DFT-PBEsol predicts that tetragonal Li2BaSiS4 [I-42m] has a B_0 of 45 GPa. DFT-PBEsol predicts that hexagonal ZrAuZn [P63/mmc] has a B_0 of 138 GPa. EAM (force field) predicts that tetragonal AgNi2Co3 [P4/mmm] (remark: doubtful: it relaxed to a cell whose proportions differ from the given one's by over 8%) has a B_0 of 153 GPa. DFT-PBEsol predicts that cubic Ag7Pt [Fm-3m] has a B_0 of 138 GPa. PET-MAD-S 1.6 (machine-learned potential) gives monoclinic Li2In2S3Se [C2] a B_0 of 39 GPa. DFT (LDA) gives cubic In4PTe3 [Pm-3m] a B_0 of 59 GPa. rVV10 predicts that Ti3SeS5 [P31m] has a B_0 of 41 GPa. DFT-HSE06 predicts that TaW2N3 [P4/mmm] has a B_0 of 363 GPa. DFT-HSE06 gives rhombohedral MgScSe2 [R-3m] a B_0 of 75 GPa. DFT-PBEsol predicts that trigonal CsTlZrF6 [P312] has a B_0 of 15 GPa. MACE-MPA-0 (machine-learned potential) gives trigonal Hf6CNO [P312] a B_0 of 190 GPa. MACE-MPA-0 (machine-learned potential) predicts that monoclinic Sr2LaTaO6 [C2/m] has a B_0 of 121 GPa. DFT-HSE06 gives rhombohedral CaAg2Ga [R-3m] a B_0 of 41 GPa. PET-OMAD-S (machine-learned potential) gives Mg2CdZnS4 [R3m] a B_0 of 78 GPa. PET-OMAD-S (machine-learned potential) gives triclinic Mg3BeP2N6 [P1] a B_0 of 169 GPa. PET-OMat-S (machine-learned potential) predicts that Ag4CaAs2 [R-3m] has a B_0 of 64 GPa. DFT-HSE06 gives IrPdCuAl [F-43m] a B_0 of 208 GPa. DFT-PBEsol gives tetragonal SrLa [P4/nmm] a B_0 of 19 GPa. DFT-PBEsol predicts that hexagonal ScNb2Zn6 [P6/mmm] has a B_0 of 128 GPa. MACE-MPA-0 (machine-learned potential) predicts that rhombohedral CsInS2 [R-3m] has a B_0 of 44 GPa. PET-MAD-S 1.6 (machine-learned potential) predicts that Li4AgNI2 [Immm] has a B_0 of 28 GPa. DFT-PBEsol predicts that MgZn5TeSSe4 [Cm] has a B_0 of 60 GPa. optPBE-vdW predicts that monoclinic PoTeCl2 [C2/m] has a B_0 of 16 GPa. DFT-PBEsol gives Al2AsSb [R3m] a B_0 of 61 GPa. PET-MAD-S 1.6 (machine-learned potential) gives monoclinic Nb10GaGe [C2/m] a B_0 of 142 GPa. PET-OMat-S (machine-learned potential) gives LaRuGeN [P4/nmm] a B_0 of 131 GPa. DFT-PBEsol predicts that tetragonal Al2CS [P-4m2] has a B_0 of 118 GPa. MACE-MPA-0 (machine-learned potential) predicts that trigonal ZnTaF6 [P312] has a B_0 of 20 GPa. DFT-HSE06 gives orthorhombic BaCaAg4Si4 [Cmmm] a B_0 of 72 GPa. DFT-PBEsol predicts that cubic AuSnSb [P213] has a B_0 of 83 GPa. DFT-PBEsol gives MgCu2SiSe4 [I-42m] a B_0 of 68 GPa. DFT-r2SCAN predicts that Sr2AgAuCu2Si4 [C222] has a B_0 of 90 GPa.